{"formula": "bare tetragonal SrTiO3(001), TiO2-ended", "case": "ordered monolayer of the thiol C18H38S (R-SH → RS* + H*, R = octadecyl, H* on a surface anion), molecules packed at 4.95 per nm², 3 to a cell", "xc": "rev-vdW-DF2", "remark": "this kind of calculation missed its lab check; such changes were mostly too negative; protons moved, so the layer isn't quite the equation's product", "change in work function on coating (the step in the vacuum level, with no band bending) [eV]": -0.28}
{"formula": "pristine Ir(111)", "case": "ordered monolayer of the carboxylic acid C12H22O2 (R-COOH → RCOO* + ½ H2, R = undec-10-enyl), molecules packed at 5.24 per nm², 1 to a cell", "xc": "r²SCAN+rVV10 on rev-vdW-DF2 geometries", "remark": "this kind of calculation missed its lab check; such changes were mostly too negative", "change in work function on coating [eV]": -1.87}
{"formula": "pristine Ag(111)", "case": "ordered monolayer of the phosphonic acid C8H19O3P (R-PO(OH)2 → RPO3* + H2, R = octyl), molecules packed at 4.63 per nm², 1 to a cell", "xc": "optB88-vdW on rev-vdW-DF2 geometries", "remark": "this kind of calculation missed its lab check; such changes were mostly too negative; noisy by about 0.05 eV", "change in work function on coating [eV]": 0.48}
{"formula": "pristine (110) surface of rutile SnO2", "case": "ordered monolayer of the phosphonic acid C7H9O3P (R-PO(OH)2 → RPO3H* + H*, R = benzyl, H* on a surface anion), molecules packed at 4.66 per nm², 2 to a cell", "xc": "BEEF-vdW on rev-vdW-DF2 geometries", "remark": "this kind of calculation missed its lab check; sensitive to the slab's thickness; such changes were mostly too negative; not every molecule is bonded to the surface; a proton has passed between the heads, so the equation gives their average form; may be far off, as the layer closes the slab's gap", "change in work function on coating (the step in the vacuum level, with no band bending) [eV]": -1.17}
{"formula": "pristine Rh(111)", "case": "ordered monolayer of the phosphonic acid C2H7O3P (R-PO(OH)2 → RPO3H* + ½ H2, R = ethyl), molecules packed at 4.6 per nm², 2 to a cell", "xc": "optB88-vdW on rev-vdW-DF2 geometries", "remark": "this kind of calculation missed its lab check; such changes were mostly too negative; noisy by about 0.05 eV", "change in work function on coating [eV]": -2.36}
{"formula": "bare (001)-oriented monoclinic HfO2 surface", "case": "ordered monolayer of the phosphonic acid C7H9O3P (R-PO(OH)2 → RPO3H* + H*, R = benzyl, H* on a surface anion), molecules packed at 2.53 per nm², 2 to a cell", "xc": "r²SCAN+rVV10 on rev-vdW-DF2 geometries", "remark": "this kind of calculation missed its lab check; such changes were mostly too negative; the surface may rebuild to a lower form; protons moved, so the layer isn't quite the equation's product; includes a rearrangement of the surface", "change in work function on coating (the step in the vacuum level, with no band bending) [eV]": -1.83}
{"formula": "pristine (110) surface of rutile TiO2", "case": "ordered monolayer of the phosphonic acid C2H7O3P (R-PO(OH)2 → RPO3H* + H*, R = ethyl, H* on a surface anion), molecules packed at 3.49 per nm², 2 to a cell", "xc": "rev-vdW-DF2", "remark": "this kind of calculation missed its lab check; sensitive to the slab's thickness; such changes were mostly too negative; protons moved, so the layer isn't quite the equation's product", "change in work function on coating (the step in the vacuum level, with no band bending) [eV]": -1.64}
{"formula": "adsorbate-free GaN(10-10)", "case": "ordered monolayer of the alcohol C10H5F17O (R-OH → RO* + H*, R = 1H,1H,2H,2H-perfluorodecyl, H* on a surface anion), molecules packed at 3.04 per nm², 1 to a cell", "xc": "BEEF-vdW on rev-vdW-DF2 geometries", "remark": "this kind of calculation missed its lab check; such changes were mostly too negative", "change in work function on coating (the step in the vacuum level, with no band bending) [eV]": 0.96}
{"formula": "pristine Ru(10-10)", "case": "ordered monolayer of the phosphonic acid C8H19O3P (R-PO(OH)2 → RPO3H* + ½ H2, R = octyl), molecules packed at 4.36 per nm², 1 to a cell", "xc": "rev-vdW-DF2", "remark": "this kind of calculation missed its lab check; such changes were mostly too negative", "change in work function on coating [eV]": -1.57}
{"formula": "pristine Cu(100)", "case": "ordered monolayer of the phosphonic acid C12H24F3O3P (R-PO(OH)2 → RPO3H* + ½ H2, R = 12,12,12-trifluorododecyl), molecules packed at 4.51 per nm², 2 to a cell", "xc": "r²SCAN+rVV10 on rev-vdW-DF2 geometries", "remark": "this kind of calculation missed its lab check; such changes were mostly too negative", "change in work function on coating [eV]": 0.67}
{"formula": "bare β-Ga2O3(010)", "case": "ordered monolayer of the phosphonic acid C10H6F17O3P (R-PO(OH)2 → RPO3H* + H*, R = 1H,1H,2H,2H-perfluorodecyl, H* on a surface anion), 2.91 molecules per nm², 2 per cell", "xc": "BEEF-vdW on rev-vdW-DF2 geometries", "remark": "this kind of calculation missed its lab check; such changes were mostly too negative; protons moved, so the layer isn't quite the equation's product; includes a rearrangement of the surface", "change in work function on coating (the step in the vacuum level, with no band bending) [eV]": 0.74}
{"formula": "pristine Al(111)", "case": "ordered monolayer of the phosphonic acid C12H11O3P (R-PO(OH)2 → RPO3H* + ½ H2, R = biphenyl-4-yl), molecules packed at 4.15 per nm², 2 to a cell", "xc": "rev-vdW-DF2", "remark": "this kind of calculation missed its lab check; such changes were mostly too negative; a thicker slab binds a little more weakly; a proton has passed between the heads, so the equation gives their average form", "change in work function on coating [eV]": -1.79}
{"formula": "adsorbate-free RuAl(110)", "case": "ordered monolayer of the carboxylic acid C9H18O2 (R-COOH → RCOO* + ½ H2, R = octyl), molecules packed at 3.19 per nm², 2 to a cell", "xc": "optB88-vdW on rev-vdW-DF2 geometries", "remark": "this kind of calculation missed its lab check; r2SCAN+rVV10's magnetism here may be an artefact; such changes were mostly too negative; noisy by about 0.05 eV", "change in work function on coating [eV]": -1.24}
{"formula": "bare monoclinic ZrO2(001)", "case": "ordered monolayer of the phosphonic acid C10H6F17O3P (R-PO(OH)2 → RPO3H* + H*, R = 1H,1H,2H,2H-perfluorodecyl, H* on a surface anion), 2.48 molecules per nm², 2 per cell", "xc": "BEEF-vdW on rev-vdW-DF2 geometries", "remark": "this kind of calculation missed its lab check; such changes were mostly too negative; the surface may rebuild to a lower form; protons moved, so the layer isn't quite the equation's product; includes a rearrangement of the surface", "change in work function on coating (the step in the vacuum level, with no band bending) [eV]": -0.23}
{"formula": "bare NiAl(110)", "case": "ordered monolayer of the phosphonic acid C6H2F5O3P (R-PO(OH)2 → RPO3H* + ½ H2, R = pentafluorophenyl), 4.33 molecules per nm², 2 per cell", "xc": "optB88-vdW on rev-vdW-DF2 geometries", "remark": "this kind of calculation missed its lab check; such changes were mostly too negative; noisy by about 0.05 eV", "change in work function on coating [eV]": -0.40}
{"formula": "bare CoSi2(111), ending in a Si-Co-Si trilayer", "case": "ordered monolayer of the phosphonic acid C8H19O3P (R-PO(OH)2 → RPO3H* + ½ H2, R = octyl), molecules packed at 3.28 per nm², 2 to a cell", "xc": "r²SCAN+rVV10 on rev-vdW-DF2 geometries", "remark": "this kind of calculation missed its lab check; such changes were mostly too negative; includes a rearrangement of the surface", "change in work function on coating [eV]": -2.50}